Computed values

| formula | symmetry | case | theory | remark | result | measured |
|---|---|---|---|---|---|---|
| rhombohedral Sc3YO6 | R3 | - | GGA-PBEsol | - | net spin moment 0.00 μ_B/atom | - |
| Y2Rh3AuHg2 | Pm | - | r2SCAN+rVV10 | - | compression modulus 136 GPa | - |
| orthorhombic Al2ZnSrS5 | Pna21 | - | r²SCAN | - | volume 24.4 Å^3/atom | - |
| Co2GaB | Amm2 | - | r²SCAN | - | volume 10.0 Å^3/atom | - |
| monoclinic GaBiO3 | Cm | - | HSE | - | calculated minimum direct band gap 3.99 eV | - |
| tetragonal CoCaSi | P4/nmm | - | r²SCAN | - | largest local moment 0.88 μ_B; saturation magnetisation μ_0M_s 0.00 T; Fermi-level spin polarization magnitude 0.00 %; energy gain of the FM state over the most stable alternative spin configuration -24 meV per magnetic atom | - |
| triclinic Al2Fe4GeSi | P1 | double counting: fixed, bands: pbesol, kelvin: 600 | PBEsol+DMFT at 600 K with a fixed double counting, paramagnetic | - | calculated paramagnetic-phase band gap from dynamical mean-field theory 0.0 eV; m*/m_DFT from DMFT 2.00; DMFT Sommerfeld coefficient per mole of formula units 61.6 mJ/(mol K²); largest long-lived local moment along one axis in paramagnetic DMFT 0.83 μ_B; largest unscreened (instantaneous) local moment along one axis within DMFT 1.85 μ_B | - |
| tetragonal Mn5W8Ti2 | P42/mnm | (100) surface | r²SCAN | - | E_surf 2.98 J m-2 | - |
| orthorhombic CrNa3O4 | Pmn21 | - | r2SCAN+U | the magnetic order is undecided | net spin moment 0.12 μ_B/atom | - |
| Ga2O | P4/nmm | - | r²SCAN | - | net spin moment 0.00 μ_B/atom | - |
| CaF2 | P4/nmm | - | an optimally tuned hybrid | - | calculated VBM–CBM gap 12.07 eV | CaF2 (Fm-3m): band gap 12.5 eV |
| In2GeSe4 | C2/m | - | HSE | - | calculated VBM–CBM gap 0.55 eV | - |
| orthorhombic PtBaS3 | Pnma | - | r²SCAN | - | compression modulus 63 GPa | - |
| Fe2ZrS7 | Pmn21 | - | r2SCAN+rVV10 | - | calculated VBM–CBM gap 0.42 eV | - |
| triclinic Mo2ZrO7 | P-1 | - | r2SCAN+rVV10 | - | density ρ 5.58 g/cc; decomposition energy (negative if stable) 43 meV atom⁻¹; energy of cohesion 6.38 eV atom⁻¹; total density of states (TDOS) at E_F 0.08 per eV per atom | - |
| tetragonal CoLa3C3 | P4/mmm | (102) surface, no spin | GGA-PBEsol | - | E_vac − E_F 2.85 eV | - |